Compound  Symmetry  Case  Functional  Remark  Result
gallium nitride  -  vacancy–Be complex (V_{Ga}–Be_{Ga}), M_tot = 2 μ_B at q = 0, M_tot = 3 μ_B at q = -1  HSE06  the same atoms are lower as another defect; may be a broken-symmetry spin state; the spin is unsure; the carrier's state changes on the way, so the curve is extrapolated; the carrier changes its orbital on the way; such barriers missed their lab check, and real ones can be far lower  electron capture barrier from Marcus theory (initial charge state 0) 1.40 eV
alpha-Al2O3  R-3c  interstitial Fe, net spin 2 μB at charge +2 and 3 μB at charge +1, in a metastable form at charge +2  r2SCAN  a lower electronic state was found; such barriers missed their lab check, and real ones can be far lower  electron capture barrier from Marcus theory (initial charge state +2) 1.06 eV; ΔEb for h⁺ capture (Marcus), initial charge state +1 0.64 eV
gallium arsenide  -  vacancy–Zn complex (V_{Ga}–Zn_{Ga}), M_tot = 2 μ_B at q = 0, M_tot = 1 μ_B at q = -1  DD-r²SCAN  the same atoms are lower as another defect; it has rearranged away from the named sites; one vibration describes it poorly; from an extrapolated curve; such barriers missed their lab check, and real ones can be far lower  electron capture barrier from Marcus theory (initial charge state 0) 0.05 eV; classical h⁺ capture barrier (CCD curve crossing, q_initial = -1) 0.00 eV; ΔEb for h⁺ capture (Marcus), initial charge state -1 0.00 eV
4H-silicon carbide  -  C–Mg complex (C_{i}–Mg_{Si}), k configuration on the Si sublattice, M(q = 0) = 0 μ_B, M(q = -1) = 1 μ_B  DD-r²SCAN  other motions may carry the capture; such barriers missed their lab check, and real ones can be far lower  electron capture barrier from Marcus theory (initial charge state 0) 0.21 eV
zinc-blende Si0.5Ge0.5  -  vacancy–P complex (V_{Ge}–P_{Si}), atomically ordered alloy, net magnetization 0 μB/cell (q = -1), 1 μB/cell (q = -2)  r2SCAN  the same atoms are lower as another defect; other motions may carry the capture; one charge would lose its carrier to a band; such barriers missed their lab check, and real ones can be far lower  ΔEb for h⁺ capture (Marcus), initial charge state -2 1.17 eV
silicon  -  Cl–Se complex (Cl_{i}–Se_{Si}), M_tot = 0 μ_B at q = +1, M_tot = 1 μ_B at q = 0  HISS  it has rearranged away from the named sites; depends on the cell's size; such barriers missed their lab check, and real ones can be far lower  electron capture barrier from Marcus theory (initial charge state +1) 0.03 eV
quartz (silica)  P3221, No. 154  H–Al complex (H_{i}–Al_{Si}), M_tot = 1 μ_B at q = +1, M_tot = 0 μ_B at q = 0  r2SCAN  one charge would lose its carrier to a band; depends on the cell's size; from an extrapolated curve; such barriers missed their lab check, and real ones can be far lower  ΔEb for h⁺ capture (Marcus), initial charge state 0 0.21 eV
monoclinic gallium oxide  -  vacancy–S complex (V_{O}–S_{O}), 3-fold Ga-coordinated O site (mean distance 1.91 Å) and 3-fold Ga-coordinated O site (mean distance 1.87 Å), total magnetic moment 1 μB for q = +1 and 0 μB for q = 0, metastable configuration for q = +1  HISS  one charge is never the lowest (negative U); the host also self-traps holes; such barriers missed their lab check, and real ones can be far lower  ΔEb for h⁺ capture (Marcus), initial charge state 0 0.33 eV
c-indium oxide  -  Se on the O site (Se_{O}), M_tot = 1 μ_B at q = +1, M_tot = 0 μ_B at q = 0  HSE06  one charge is never the lowest (negative U); the host also self-traps holes; such barriers missed their lab check, and real ones can be far lower  ΔEb for h⁺ capture (Marcus), initial charge state 0 0.02 eV
ordered Hf0.5Zr0.5O2  Pc, No. 7  Au on the Hf site (Au_{Hf}), M_tot = 0 μ_B at q = -1, M_tot = 1 μ_B at q = -2  HSE06  such barriers missed their lab check, and real ones can be far lower  electron capture barrier from Marcus theory (initial charge state -1) 0.35 eV
gallium phosphide  -  P interstitial (P_{i}), overall spin moment 0 μB when the defect charge is +1, 1 μB when it is 0, metastable arrangement when it is 0  HISS  the carrier changes its orbital on the way; such barriers missed their lab check, and real ones can be far lower  ΔEb for h⁺ capture (Marcus), initial charge state 0 1.14 eV
monoclinic hafnium oxide  -  vacancy–W complex (V_{O}–W_{Hf}), at the O site with 3 Hf neighbors (average distance 2.08 Å), spin moment 3 μB in the -1 charge state and 2 μB in the -2 charge state  DD-r²SCAN  the spin is unsure; the carrier changes its orbital on the way; such barriers missed their lab check, and real ones can be far lower  electron capture barrier from Marcus theory (initial charge state -1) 0.00 eV
hexagonal lanthanum oxide  P-3m1, No. 164  O interstitial (O_{i}), M_tot = 1 μ_B at q = +1, M_tot = 0 μ_B at q = 0  HISS  one charge is never the lowest (negative U); the carrier changes its orbital on the way; the host also self-traps holes; such barriers missed their lab check, and real ones can be far lower  ΔEb for h⁺ capture (Marcus), initial charge state 0 0.03 eV
C  Fd-3m  S on C's site next to a vacancy of C, net spin 0 μB at charge 0 and 1 μB at charge -1  HSE06  such barriers missed their lab check, and real ones can be far lower  electron capture barrier from Marcus theory (initial charge state 0) 2.44 eV